Computed values

InSnVF6 (space group P1) by r2SCAN+U+rVV10 shifted to the HSE06 gap -> n(0) 1.80, electronic part of the relative permittivity (ε_el) 3.26, index of refraction n for 589 nm light 1.85, long-wavelength birefringence 0.073, birefringence (λ = 589 nm) 0.082, Abbe number V_d 21
monoclinic Au5Ag6 (space group C2/m) by r²SCAN -> real part of the dielectric constant at a wavelength of 633 nm -14, ε″(633 nm) 6.0
ScNi4Ge2 (space group P42/mnm) by r²SCAN -> reflectivity for light of wavelength 450 nm 49 %, reflectivity for light of wavelength 550 nm 56 %, reflectivity for light of wavelength 633 nm 61 %, reflectivity for light of wavelength 650 nm 61 %
tetragonal Ba2GeSb4S10 (space group P42/mbc) by r2SCAN+rVV10 -> shear modulus 18.6 GPa, modulus of elasticity in tension 45.1 GPa, Poisson ratio 0.21, D_calc 4.36 g/cc, hydrostatic bulk modulus 26.1 GPa, universal anisotropy factor A_U 0.05; vs measured: Ba2GeSb4S10 (tetragonal): density = 4.395 g/cm³ (calculated from X-ray cell)
tetragonal LaCsTe4 (space group P4/nbm) by r2SCAN+rVV10 -> bulk modulus B_0 28 GPa
triclinic C10H8BiCl3N2 (space group P-1) by r2SCAN+rVV10 shifted to the HSE06 gap -> lowest photon energy with direct absorption coefficient α_dir ≥ 1 μm⁻¹ 3.68 eV, theoretical absorption onset energy minus bandgap 0.22 eV, lowest photon energy with direct absorption coefficient α_dir ≥ 10 μm⁻¹ 4.33 eV, direct absorption coefficient at 589 nm 0.00 per μm, η_max of an ideal 0.5 μm thick solar cell (direct transitions only) 0.6 %
orthorhombic RhCo2Rb2S4 (space group Fmmm) by r²SCAN -> effective density of states in the valence band at 300 K 2e+20 per cm³, splitting between the top valence band and the next same-spin band 0.01 eV, absolute VBM↑–VBM↓ separation 0.09 eV
tetragonal Ru4MoZr5 (space group P4/mmm) by r²SCAN (remark: metallic, and in good metals electrons carry most of the heat) -> ratio of bulk to shear moduli (K/G) 2.30, P-wave velocity V_P 5.67 km/s, speed of sound (transverse waves) 2.97 km/s, Debye sound velocity v_D 3.33 km/s, Debye characteristic temperature 381 K, lower limit of lattice thermal conductivity 0.96 W/m·K
orthorhombic ZrNiTe2 (space group Cmce) by r2SCAN+rVV10 -> E_f -0.80 eV atom⁻¹
tetragonal Mo2ScCaO8 (space group I-4) by r2SCAN+U -> magnetic moment 0.00 μ_B/atom
Ag4Al3 (space group P-1) by r²SCAN -> imaginary dielectric function ε_2 (interband only) at 3 eV 10, imaginary dielectric function ε_2 (interband only) at 5 eV 3.5
cubic Co6Hf2B (space group Fm-3m) by r²SCAN -> Fermi-level density of states g(E_F) in the presence of SOC 0.31 per eV per atom, E_coh (SOC) 5.41 eV atom⁻¹